With DD-PBE0 on HSE06 geometries, we obtain for the (Fe_Ga + Li_Ga) complex in wurtzite GaN (spin-5/2 center with charge 0 and roughly C1 symmetry) (remark: the ground state is unsure; may be spin-contaminated) a net spin magnetization summed over all Fe sites of 3.68 electrons, a net spin magnetization summed over all Ga sites of 0.12 electrons, a net spin magnetization summed over all Li sites of 0.02 electrons and a net spin magnetization summed over all N sites of 1.18 electrons.